Calculations on LiScCl4 in P2/m with HSE06+D3 yield a lowest zone-centre optic mode frequency (negative when imaginary) of 97.53 cm-1.
With PET-OMat-S (machine-learned potential), we obtain for K2CrH5 in P4/mmm (remark: not the ground state) a Hill shear modulus of 13.02 GPa, a Hill Young's modulus EH of 31.99 GPa, a single-crystal elastic constant C11 of 38.30 GPa, a single-crystal elastic constant C12 of 4.17 GPa, a single-crystal elastic constant C13 of 8.08 GPa and a single-crystal elastic constant C33 of 66.98 GPa.
With r²SCAN, we obtain for ordered Ga2Al0.5In0.5NAs2 in P1 a V/N of 19.1 Å3/atom.
Calculations on Zr2TiRh3 in P4/mmm with PET-OMat-S (machine-learned potential) yield a lowest zone-centre optic mode frequency (negative when imaginary) of 59.14 cm-1.
With r2SCAN+D3(BJ)-ATM, we obtain for CaMg2CdO4 in Cmmm (-1.5% biaxial strain in the (001) plane) (remark: without LO-TO splitting) an ω_max(Γ) of 608 cm-1.
With GGA-PBEsol, we obtain for Li2Ba2ZrSe4S in Cm an electron band mass of 0.47 m_e.
Calculations on NbMoCN in R3m (on the lattice of NbZrCN) with GGA-PBEsol yield an electronic density of states near the Fermi level (within about 0.2 eV) of 0.429 states/eV per atom and a mean Fermi speed of 4.766 10⁵ m/s.
Calculations on Mg3SSeTe in Imm2 with r2SCAN0 yield a calculated minimum direct energy gap of 3.941 eV.
Calculations on inverse perovskite La3InO (pressurized to 0.5 GPa) with MS-PBEl yield a calculated bandgap of 0.00 eV. In the lab, La3InO (perovskite, Pm-3m) at ambient pressure shows a band gap of 0 eV (a metal, no gap).
Calculations on HfTiAuCu in P4mm with GGA-PBEsol yield an electronic density of states near the Fermi level (within about 0.2 eV) of 0.547 states/eV per atom, a mean Fermi speed of 4.147 10⁵ m/s, a Hill shear modulus of 68.40 GPa, a Hill Young's modulus EH of 178.4 GPa, a single-crystal elastic constant C11 of 202.9 GPa and a single-crystal elastic constant C12 of 122.0 GPa.
Calculations on dititanium nitride in R-3m (using the Mo2N cell parameters) with PET-OMat-S (machine-learned potential) yield a lowest zone-centre optic mode frequency (negative when imaginary) of 224.3 cm-1.
Calculations on TaNbRu in I4mm with GGA-PBEsol yield a ΔEf of -0.22 eV atom⁻¹.
Calculations on Cs2K2ZnP2 in R-3m with SevenNet-0 (machine-learned potential) (remark: without LO-TO splitting) yield an ω_max(Γ) of 355 cm-1.
Calculations on W3SiGe5 in C2 (+5.4% shear strain between [001] and [010]) with GGA-PBEsol yield an energy difference ΔE with respect to the unstrained lattice of 13.94 meV per atom and a shear stress σs of 5.663 GPa.
With r²SCAN, we obtain for ordered InAs0.75P0.25 in Cm a V/N of 27.8 Å3/atom.
With optB88-vdW, we obtain for NiPtAl2 in P4/mmm (using the RuPtAl2 cell parameters) a magnetic moment per atom of 0.00 μ_B/atom.